the gas-phase reaction Ru(PF3)5 → Ru(PF3)4 + PF3 by r2SCAN+rVV10//PBE0-D3(BJ) (remark: the same calculation in ωB97M-V missed its lab check) -> 298 K enthalpy of reaction 186.7 kJ mol⁻¹
homogeneous gas-phase ligand metathesis WCl6 + SiH3N(CH3)2 → W(N(CH3)2)Cl5 + SiH3Cl by ωB97M-V//ωB97X-D3(BJ) (remark: not checked against measurements) -> H(products) − H(reactants) at 298 K -82.8 kJ mol⁻¹, Gibbs free energy change for the reaction at 100 °C and 1 bar -87.6 kJ mol⁻¹, Gibbs free energy change for the reaction at 200 °C and 1 bar -88.6 kJ mol⁻¹, Gibbs free energy change for the reaction at 300 °C and 1 bar -89.6 kJ mol⁻¹, Gibbs free energy change for the reaction at 400 °C and 1 bar -90.6 kJ mol⁻¹
gas-phase reaction SnH3F → SnH2 + HF by PBE0-D3(BJ) (remark: not checked against measurements) -> molar enthalpy of reaction, Δ_rH_m, at 298 K 130.5 kJ mol⁻¹, molar reaction entropy Δ_rS_m at 298 K and 1 bar 138 J/(mol K)
WCl6 + AlH(CH3)2 → WHCl5 + Al(CH3)2Cl (gas-phase ligand exchange) by PBE0-D3(BJ)//ωB97X-D3(BJ) (remark: not checked against measurements) -> H(products) − H(reactants) at 298 K -88.3 kJ mol⁻¹